r2SCAN gives hexagonal Zr$_{5}$Sn$_{3}$P(0001) surface (space group P6$_{3}$/mcm, No. 193) (terminated by a half layer of Zr$_{2}$P, with Zr$_{3}$Sn$_{3}$ beneath) a tensile surface stress τ averaged over in-plane directions of 1.2 N/m.
r2SCAN predicts that cubic MnRu(110) surface (space group Pm-3m, No. 221) (MnRu-terminated, with MnRu beneath) has a tensile surface stress τ averaged over in-plane directions of 1.4 N/m.
r2SCAN predicts that tetragonal CaPdF$_{4}$(001) surface (space group I4/mcm, No. 140) (terminated by a half layer of Pd, with 2 F beneath) has a tensile surface stress τ averaged over in-plane directions of -1.0 N/m.
r2SCAN predicts that tetragonal SrMgGa$_{3}$(112) surface (space group I-4m2, No. 119) (Ga-terminated, with SrMgGa beneath) has a tensile surface stress τ averaged over in-plane directions of 1.0 N/m.
r2SCAN predicts that Heusler Ni$_{2}$MnSb(100) surface (space group Fm-3m, No. 225) (terminated by a half layer of MnSb, with 2 Ni beneath) has a tensile surface stress τ averaged over in-plane directions of 0.5 N/m.
r2SCAN predicts that cubic Ba$_{2}$Ir$_{3}$O$_{9}$(100) surface (space group I23, No. 197) (terminated by a half layer of Ba, with a half layer of O, a half layer of O, a half layer of Ba and IrO$_{2}$ beneath) has a tensile surface stress τ averaged over in-plane directions of 0.8 N/m.
r2SCAN predicts that orthorhombic TiAsSe(010) surface (space group Immm, No. 71) (terminated by a half layer of As, with TiSe beneath) has a tensile surface stress τ averaged over in-plane directions of 0.7 N/m.
r2SCAN gives tetragonal LaOs$_{2}$Si$_{2}$(101) surface (space group I4/mmm, No. 139) (terminated by a half layer of La, with Os beneath) a tensile surface stress τ averaged over in-plane directions of 1.5 N/m.
r2SCAN gives orthorhombic KV$_{4}$O$_{10}$(011) surface (space group Cmcm, No. 63) (V-terminated, with 2 O, O, 3 O, 2 V, KO, O, V, O, O, O, O, V, O, KO, 2 V, 3 O, O, 2 O, V, V, 2 O, O and 3 O beneath) a tensile surface stress τ averaged over in-plane directions of 0.4 N/m.
r2SCAN predicts that triclinic Ba$_{2}$Cu$_{2}$CrF$_{12}$(001) surface (space group P-1, No. 2) (F-terminated, with F beneath) has a tensile surface stress τ averaged over in-plane directions of 0.9 N/m.
r2SCAN gives the (111) surface of L12 Mg3In (space group Pm-3m) (ending in Mg3In over Mg3In) a tensile surface stress τ averaged over in-plane directions of 1.2 N/m.
r²SCAN+rVV10 predicts that the (001) surface of Cu2ZnGeTe4 (space group I-42m) (ending in half a plane of Cu over 2 Te) has a tensile surface stress τ averaged over in-plane directions of 0.1 N/m.
r2SCAN predicts that trigonal FeCo$_{3}$Ga$_{2}$(0001) surface (space group P-3m1, No. 164) (terminated by a half layer of Ga, with Co and Ga beneath) has a tensile surface stress τ averaged over in-plane directions of 1.2 N/m.
r2SCAN predicts that rhombohedral Mg$_{2}$Ni$_{3}$Ga(10-11) surface (space group R-3m, No. 166) (terminated by a half layer of Ni, with Mg beneath) has a tensile surface stress τ averaged over in-plane directions of 0.9 N/m.
r2SCAN predicts that orthorhombic SmPdAl(100) surface (space group Pnma, No. 62) (Sm-terminated, with Al beneath) has a tensile surface stress τ averaged over in-plane directions of 1.4 N/m.
r2SCAN predicts that the (10-10) surface of LaPt5 (space group P6/mmm) (ending in half a plane of LaPt over Pt) has a tensile surface stress τ averaged over in-plane directions of 0.7 N/m.
r2SCAN predicts that orthorhombic Ba$_{2}$Nb$_{2}$O$_{7}$(010) surface (space group Cmc2$_{1}$, No. 36) (O-terminated, with BaO beneath) has a tensile surface stress τ averaged over in-plane directions of 0.7 N/m.
r2SCAN predicts that triclinic K$_{2}$Cu$_{3}$(SeO$_{3}$)$_{4}$(010) surface (space group P-1, No. 2) (K-terminated, with O beneath) has a tensile surface stress τ averaged over in-plane directions of 0.1 N/m.
r2SCAN gives CsCl-type ZrCo(111) surface (terminated by a half layer of Zr, with Co beneath) a tensile surface stress τ averaged over in-plane directions of 2.3 N/m.
r2SCAN predicts that orthorhombic Co$_{3}$Ga$_{2}$Ge(010) surface (space group Cmmm, No. 65) (Ga-terminated, with Co beneath) has a tensile surface stress τ averaged over in-plane directions of 4.3 N/m.
r2SCAN predicts that hexagonal Ca$_{2}$PdAl$_{3}$(10-10) surface (space group P6$_{3}$/mmc, No. 194) (Ca$_{2}$Al-terminated, with 2 Al beneath) has a tensile surface stress τ averaged over in-plane directions of 1.3 N/m.
r²SCAN+rVV10 gives tetragonal AlPSe$_{4}$(001) surface (space group P-42c, No. 112) (terminated by 2 Se, with AlP beneath) a tensile surface stress τ averaged over in-plane directions of 0.2 N/m.
r2SCAN predicts that alpha-Ta$_{3}$P(110) surface (Ta-terminated, with 2 Ta beneath) has a tensile surface stress τ averaged over in-plane directions of 1.1 N/m.
r2SCAN gives the (001) surface of MoNi3 (space group Pmmn) (ending in 2 Ni over MoNi) a tensile surface stress τ averaged over in-plane directions of 2.0 N/m.
r²SCAN+rVV10 predicts that orthorhombic Ba$_{6}$Bi$_{3}$O(010) surface (space group Cmc2$_{1}$, No. 36) (terminated by 2 Ba, with Ba beneath) has a tensile surface stress τ averaged over in-plane directions of 0.0 N/m.
r²SCAN+rVV10 gives orthorhombic HgZn$_{3}$Te$_{4}$(110) surface (space group Pmn2$_{1}$, No. 31) (HgTe-terminated, with ZnTe beneath) a tensile surface stress τ averaged over in-plane directions of 0.1 N/m.
r2SCAN gives the (101) surface of Ba2ReO5 (space group Pnma) (ending in 2 O over Ba) a tensile surface stress τ averaged over in-plane directions of 0.6 N/m.
r2SCAN gives a NdRh₂Si₂(101) slab (space group I4/mmm) (outermost layer half a plane of Nd, subsurface Rh) a tensile surface stress τ averaged over in-plane directions of 1.0 N/m.
r2SCAN gives orthorhombic Ba$_{2}$P$_{2}$O$_{7}$(001) surface (Ba-terminated, with 2 O beneath) a tensile surface stress τ averaged over in-plane directions of 0.5 N/m.
r2SCAN predicts that rhombohedral Ag$_{3}$NSeO$_{3}$(11-20) surface (space group R3c, No. 161) (Ag-terminated, with O beneath) has a tensile surface stress τ averaged over in-plane directions of 0.2 N/m.
r2SCAN predicts that hexagonal ScFe$_{6}$Ge$_{6}$(0001) surface (space group P6/mmm, No. 191) (terminated by a half layer of Ge, with Ge beneath) has a tensile surface stress τ averaged over in-plane directions of 2.5 N/m.
r²SCAN+rVV10 predicts that monoclinic C$_{4}$H$_{3}$KN$_{2}$O$_{4}$(001) surface (space group C2/c, No. 15) (O-terminated, with K beneath) has a tensile surface stress τ averaged over in-plane directions of 0.1 N/m.